Within r2SCAN+rVV10, the reaction Si(OEt)4 → Si(OEt)3* + OEt* (dissociative adsorption) on bare silicon (100) surface with p(2×2) buckled dimers (cell area 1.18 nm²) (remark: not checked against measurements) is found to have a ΔE_ads of the pre-reaction complex (negative when bound) of -1.68 eV, a reaction energy relative to the separated reactants of -2.73 eV and a ΔE_r (separated reactants → product) at the best site found of -2.82 eV.
Within HSE06 on r2SCAN geometries, a Ga atom (bonded to 4 O at 1.79 to 1.89 Å) in amorphous mixed oxide of indium, gallium and zinc in the atomic proportions 2:1:3 (pristine, quenched model 7) (remark: such values missed their lab check; a learned potential made the glass) is found to have a ⁷¹Ga C_Q of 18.1 MHz.
the aqueous cleavage of the Si-O bond of Si(OH)3-OC(O)CH3 (a cluster model of deposited SiO2) by water (3 further explicit waters, in pure water, associative path) was studied in ωB97M-V/C-PCM//B3LYP-D4 (remark: this method missed its lab check; the change with temperature is unreliable; rough, as its top isn't a saddle), where its base-10 logarithm of the per-bond Eyring rate (s⁻¹) in neat water at 80 °C equals 3.5 and its base-10 logarithm of the per-bond Eyring rate (s⁻¹) in neat water at 160 °C equals 3.7.
Within DFT-r2SCAN, an O atom (bonded to 1 In and 2 Zn; to 2 In and 2 Zn without the defect; 3.50 Å from the defect) at an O vacancy (charge +2; the missing O was bonded to 1 Ga and 3 Zn; nearest metals Zn at 2.1 Å, Zn at 2.3 Å, Ga at 2.9 Å, Zn at 2.9 Å and Zn at 3.4 Å) in amorphous mixed oxide of indium, gallium and zinc in the atomic proportions 1:1:2 (remark: not checked against measurements; a learned potential made the glass; without the cell's charged background, about 0.2 eV higher per unit of positive charge; with the core hole its sign may differ) is found to have an initial-state O 1s core-level shift (CLS) from the mean O binding energy in the defect-free film of 0.00 eV and an O 1s binding energy shift in the initial-state approximation, relative to the same atom without the defect of -0.05 eV.
The ligand transfer F* + SiCl(CH3)3 → Cl* + SiF(CH3)3, which hands Cl to a top Al atom (originally bonded to 5 F) on α-AlF3(01-12) at its fivefold site (1.92 nm² cell) was studied in HSE06-D3(BJ)//r2SCAN+rVV10 (remark: not checked against measurements), where its energy of the most stable bound state found, relative to the separated reactants equals -1.78 eV.
Within rev-vdW-DF2, an ordered monolayer of the carboxylic acid C19H38O2 (R-COOH → RCOO* + H*, R = octadecyl, H* on a surface anion) on clean rutile TiO₂(110) (5.23 × 10¹⁴ molecules/cm², 2 per cell) (remark: not checked against measurements; sensitive to the slab's thickness; not every molecule is bonded to the surface; protons moved, so the layer isn't quite the equation's product) is found to have an energy change per molecule on reaction of the gas with the uncoated surface (negative if energy is released) of -2.80 eV and a reaction energy per unit area relative to the uncoated surface and gas-phase molecules (negative = favorable) of -14.6 eV/nm².
Co at the Si position in 3C-silicon carbide (3C polytype, charge -2, spin 3/2, about Td symmetry, nucleus: Co with 4 C at 2.02 Å, part of the defect and with the most spin) was studied in DD-PBE0 on HSE06 geometries (remark: transition-metal guests' couplings missed their lab check; the orbital term is left out, and may be large), where its isotropic HFC a_iso for cobalt-59 equals -74.6 MHz and its anisotropic ⁵⁹Co hyperfine parameter b (A∥ = a + 2b) equals 0.00 MHz.
Within TASK, P on Si's site near the interface of nitrided SiO2 on the polar faces of 4H-SiC (5.8 Å into 4H-SiC from interface 1, Si face (0001) of 4H-SiC against nitrided SiO₂) (remark: one site in one model; shallow levels aren't counted) is found to have an energetically favoured defect charge q throughout the energy gap of 4H-SiC of 1 e.